Calculated properties

Calculations on PtSnTi2S8 (P3m1) with HLE16 yield a harmonic mean of the directional hole effective masses of 2.035 m0.

With DFT (PBEsol), we obtain for Y2CN2O2 (P-3m1) a ΔHf of -2.3 eV/atom.

With DFT (PBEsol), we obtain for B5P2AsSb2 (P1) (ordered, space group P1, 67% unlike pairs) a cell volume per atom of 14 Å^3/atom.

Calculations on Zn2Ag3CuSi2S8 (P1) (-1% uniaxial strain parallel to [010]) with DFT (r2SCAN) yield a first-shell S bond distance (max.) of 2.563 angstrom and an average Poisson strain of 0.339 %.